DFT results

When orthorhombic NaSrTa₂O₆F in Imma, No. 74 is calculated with r2SCAN, the shear modulus is 98 GPa and the tensile modulus is 241 GPa.